Computed values

Compound; Symmetry; Method; Remark; Transverse sound velocity vt of the polycrystalline aggregate [km/s]; Elastic Debye temperature θD [K]
YCN2F; Cmcm, no. 63; DFT (PBEsol); -; 3.539; 518.0
magnesium cadmium mercury sulfide MgCdHgS3; Cm, no. 8; DFT (r2SCAN); -; 1.895; 218.5
AgGeSiAsP2; P1, no. 1; SevenNet-0 (machine-learned potential); doubtful: it relaxed to a cell whose proportions differ from the given one's by over 8%; 1.999; 240.8
iron tin silicide Fe9Sn2Si; Immm, no. 71; MACE-MPA-0 (machine-learned potential); -; 2.656; 379.2
Al7NAs6; R3; DFT (PBEsol); -; 3.393; 411.7
TaPt intermetallic; Pmma, no. 51; hybrid DFT (HSE06); -; 2.155; 285.6
cobalt iridium nickel silicide CoIr2NiSi2; I-4, no. 82; PET-OMat-S (machine-learned potential); -; 2.255; 315.0
Ca2Mg2SiGe5; Pm, no. 6; PET-OMAD-S (machine-learned potential); -; 2.029; 236.9
Ca4PBiCl2; P2/m, no. 10; DFT (PBEsol); -; 2.112; 232.8
chromium indium boride Cr2InB2; Cmmm, no. 65; hybrid DFT (HSE06); -; 3.443; 523.4
scandium zinc gallium oxide ScZnGaO4; Imma, no. 74; DFT (PBEsol); -; 3.740; 559.1
RbScC2S5O; P1, no. 1; DFT (PBEsol); -; 1.702; 204.2
tungsten aluminum oxide WAlO4; P21/c, no. 14; DFT (r2SCAN); -; 3.870; 594.7
Al3P2As; P63mc, no. 186; DFT (PBEsol); -; 3.847; 460.9
Ba5AsP7; Cm; DFT (PBEsol); -; 2.239; 241.2
Cd4Al2PNO4; Cm, no. 8; MACE-MPA-0 (machine-learned potential); -; 2.288; 306.9